DFT results

Crystal & Case & Functional & Remark & Result \\
\hline
C in place of Si at the coincidence-lattice heterointerface of C54 TiSi$_2$(001) and N-terminated TiN(111) & 1.38 nm² per solute atom, 7:19 coincidence of surface unit cells, 4.2° in-plane rotation, strain in TiN of -3.1% and -3.6%, a-axis shortest and c-axis longest & RPBE & the same calculation in r2SCAN missed its lab check; an idealized interface, with no sites tried inside the TiN; the host has moments that may be an artifact; the conductor would break within itself first; the fracture surfaces are metastable & Rice-Wang change in work of separation per solute atom, solute on the TiSi$_2$ fracture surface (negative if embrittling) -0.51 eV \\
WC-type TaN with C substituted on N sites at the (11$\bar{2}$1) twin boundary & areal solute density 1/0.66 nm⁻² & r2SCAN meta-GGA & not checked against measurements; the host has moments that may be an artifact & free-surface minus interface segregation energy per solute atom (Rice-Wang, negative = embrittling), with the most stable site on either fracture surface -0.36 eV; change in the Griffith work of interfacial separation due to the solute (most stable site on either fracture surface) -0.09 J/m2; FS segregation energy of the solute from a substitutional site in bulk TaN, minimum-energy site on either fracture surface (negative = bound) -0.44 eV \\